Compound; Space group; System; Method; Remark; Surface energy [J/m2]
Hf5Si3N; P6_3/mcm; (10-10) slab; r2SCAN; -; 2.2
IrPt3Si2; Pmn2_1; (001) slab; r2SCAN; -; 2.1
Mg2Al6B2C5; R-3c; (11-23) slab; r2SCAN; may be polar; 1.6
YRh5; P6/mmm; (10-10) slab; r2SCAN; -; 1.9